First-principles data

Within r²SCAN, Ca3Cu2Zn (space group P4/mmm) is found to have a nearest neighbours (Ca–Cu) of 3.07 Å and a nearest neighbours (Ca–Zn) of 3.14 Å.
Within r²SCAN, Sn₂InIr (space group Cmcm, orthorhombic) is found to have a resistivity times mean free path along worst axis of 34.8 ×10⁻¹⁶ Ω m².
rubidium zirconium phosphate (space group R3̄c, rhombohedral) was studied in r²SCAN, where its quadrupole coupling size (Zr) equals 10.1 MHz, its highest NQR line (Zr) equals 3.04 MHz, its field gradient Vzz (P) equals -0.50 ×10²¹ V/m² and its field gradient's asymmetry (P) equals 0.78.
burpalite (ZrCaNa₂Si₂O₇F₂) was studied in r²SCAN, where its quadrupole coupling size (Zr) equals 18.9 MHz and its highest NQR line (Zr) equals 5.10 MHz.
HgAsF₆Cl (space group C2, monoclinic) was studied in r²SCAN shifted to the HSE06 gap, where its refractive index at 589 nm (perpendicular to the bc plane) equals 1.54, its refractive index at 589 nm (along b) equals 1.59 and its refractive index at 589 nm (along c) equals 1.89.
Within r²SCAN, Sn₆Mg₅Y (space group C2/m, monoclinic) is found to have a field gradient Vzz (Y) of -4.38 ×10²¹ V/m² and a field gradient's asymmetry (Y) of 0.57.
Within r²SCAN+U, LiSrVF6 (space group P312) is found to have a hole mass (along c) of 49 m_e.
MgRbCs₂Cl₅ (space group Immm, orthorhombic) was studied in r²SCAN+rVV10, where its quadrupole coupling size (Rb) equals 9.87 MHz, its highest NQR line (Rb) equals 5.12 MHz, its field gradient Vzz (Mg) equals 0.067 ×10²¹ V/m², its field gradient's asymmetry (Mg) equals 0.33, its quadrupole coupling size (Mg) equals 0.324 MHz and its highest NQR line (Mg) equals 0.095 MHz.